Calculated properties

an O vacancy near the interface of SiO2 on Si(111) (1.0 Å into the amorphous SiO2 from interface 2, at a site bonded to 2 Si) was studied in r2SCAN meta-GGA (remark: one site in one model; shallow levels aren't counted), where its thermodynamically stable charge state across the entire band gap of Si equals 0.00 e.
Within HISS, near-interface V_O in a HfO2/SiO2/Si(110) heterostructure (in a-HfO2, 2.9 Å from interface 2, the first SiO2–HfO2 interface, 4-fold Hf-coordinated site) (remark: one site in one model; shallow levels aren't counted; the defect moves or rebonds away from this site; a lower structure may be missing) is found to have a thermodynamically stable charge state across the entire band gap of Si of 2 e.